Q: What does PBEsol give for SnCo3Fe2 (P-3m1, no. 164) (using the Fe2Co3Ga cell parameters)?
A: The DOS within ~0.4 eV of EF is 1.106 states/eV per atom, the spin polarization near EF is -66.30 % and the maximum atom-resolved spin moment is 2.642 μB.

Q: What does r2SCAN give for MoW3O12 (Cm, no. 8)?
A: The formation energy per atom is -2.3 eV/atom.

Task: estimate the r2SCAN result for Si2PN3 (P2_1, no. 4).
Answer: ρ 3.302 g/cm^3, avg. NN distance rNN 1.648 Å, lattice parameter a 4.358 Å, unit-cell edge length b 5.735 Å, c-axis length 5.198 Å and conventional unit-cell parameter β 90.29 °

Q: What does r2SCAN give for Y4SiSe3 (I4/mmm, no. 139)?
A: The DOS within ~0.2 eV of EF is 0.316 states/eV per atom.

Task: estimate the r2SCAN result for Zn2Hg4CdBeTe8 (Cm, no. 8) (under 2 GPa).
Answer: d_max from Te to its first coordination shell 2.835 Å and relative volume change -4.157 %

Q: What does PBEsol give for Fe7Co2Al3 (C2/m)?
A: The total magnetic moment per atom is 1.3 μB/atom.

Q: What does HSE06 give for Ag2TaHf5 (P-4m2, no. 115) (under uniaxial strain of +2.4% in the [001] direction)?
A: The average volume per atom is 21 Å³ per atom.

Task: estimate the MACE-MPA-0 (machine-learned potential) result for D019 Mn3Ge (under uniaxial strain of +0.75% in the [0001] direction).
Answer: average volume per atom 12 Å³ per atom